DFT results

optB86b-vdW on r2SCAN geometries gives Mo hopping between interstitial positions in titanium diboride (P6/mmm, #191) (remark: not checked against measurements; may not be converged with the cell's size) a highest saddle-point energy along the Mo diffusion path relative to bulk Mo of 13.33 eV.